Computed values

When NH3 adsorbed on amorphous SiO2 with 4.1 Si-CH3 per nm² (coverage 0.69 per nm², intact) is calculated with RPA+rSE@PBEsol//r2SCAN+rVV10 (remark: not checked against measurements; one small patch, and a learned potential made the glass), the adsorption energy, negative when adsorption is favourable is -0.35 eV.